La2HfZrO7 in Imma, neutral Hf vacancy, 44-atom cell, from the pure elements / PBEsol / formation energy E_f: 17.24 eV
VPdS2 in P-6m2, neutral Pd vacancy, 36-atom cell, from the pure elements / vdW-DF2 (remark: doubtful: it includes the strain energy of another functional's geometry) / formation energy E_f: 0.57 eV
ZrCa6Se8 in Fm-3m, neutral missing Ca atom, 30-atom supercell, referenced to the pure elements / LDA (remark: doubtful: it includes the strain energy of another functional's geometry) / formation energy E_f: 6.60 eV
Zn4CdSeTe4 in Cm, neutral antisite Cd on the Te sublattice (site 4 of 4), 30-atom supercell, referenced to the pure elements / LAK (remark: doubtful: it includes the strain energy of another functional's geometry) / formation energy E_f: 3.68 eV
Al3In4Sb7 in Cm, neutral missing Sb atom (site 3 of 7), 42-atom supercell, referenced to the pure elements / r2SCAN (remark: doubtful) / formation energy E_f: 3.60 eV
AuCrSe4 in P2/m, neutral missing Au atom, 24-atom supercell, referenced to the pure elements / WC (remark: doubtful: it includes the strain energy of another functional's geometry) / formation energy E_f: 1.46 eV
Sb4SSe3Te2 in Cm, neutral antisite S on the Sb sublattice (site 2 of 4), 30-atom supercell, referenced to the pure elements / MACE-MPA-0+D3(BJ) (machine-learned potential) / formation energy E_f: 1.28 eV
Al2PdPt2MnTi2 in P-4m2, neutral antisite Pt on the Pd sublattice, 32-atom supercell, referenced to the pure elements / GAM (remark: doubtful: it includes the strain energy of another functional's geometry) / formation energy E_f: -0.26 eV
Zn2IrTa in I-4m2, neutral antisite Ta on the Ir sublattice, 32-atom supercell, referenced to the pure elements / PBEsol / formation energy E_f: 3.03 eV
Nb9Ta2 in C2/m, neutral missing Nb atom (site 4 of 5), Nb-rich limit, 33-atom supercell / rev-vdW-DF2 (remark: doubtful: it includes the strain energy of another functional's geometry) / formation energy E_f: 3.01 eV
Pd9ZrCa2 in P4/mmm, neutral antisite Zr on the Ca sublattice, 24-atom supercell, referenced to the pure elements / HSE06 (remark: doubtful: it includes the strain energy of another functional's geometry) / formation energy E_f: -1.55 eV
In3NiPt2La3 in P31m, neutral missing Pt atom, 27-atom supercell, referenced to the pure elements / r²SCAN+rVV10 / formation energy E_f: 2.42 eV
ZnRh2Hf in P4/mmm, neutral C interstitial defect, 32-atom supercell, referenced to the pure elements / PET-OMAD-S (machine-learned potential) / formation energy E_f: 2.81 eV
Pd3InAs in P1, neutral Pd vacancy (site 6 of 6), 30-atom cell, from the pure elements / OFR2 (remark: doubtful: it includes the strain energy of another functional's geometry) / formation energy E_f: 1.30 eV
Sn3HfS5Se3 in Pm, neutral missing S atom (site 2 of 5), 36-atom supercell, referenced to the pure elements / r²SCAN+D3(BJ)-ATM (remark: doubtful: it includes the strain energy of another functional's geometry) / formation energy E_f: 3.04 eV
K2NaSbCl6 in R3, neutral K vacancy (site 1 of 2), 30-atom cell, from the pure elements / HSE06 / formation energy E_f: 4.28 eV